- Rb2PoI6 (I4/m): r²SCAN+rVV10 energy above hull 0.0 meV/atom, cohesive energy 2.37 eV/atom, density 4.82 g/cm³, formation energy with spin-orbit coupling -0.897 eV/atom
- rutile-type CaBr2: r²SCAN+rVV10 formation energy -2.3 eV/atom [measured: CaBr2 (Pnnm): formation enthalpy = -682.8 kJ/mol, or -2.359 eV/atom]
- Ni5Cr(PO4)6 (R3, No. 146): r²SCAN+U electron effective mass 16.00 m_e
- Cs3U2NpSe9 (P-3m1, No. 164): r²SCAN+rVV10 nearest neighbours (U–Se) 2.70 Å, nearest neighbours (Np–Se) 2.77 Å, nearest neighbours (Cs–Se) 3.86 Å